First-principles data

According to the RPA on a reaction (on r2SCAN's orbitals), BiSbTe3 (R3m) has a −ΔE_RPA for O₂ uptake of 4.34 eV per molecule.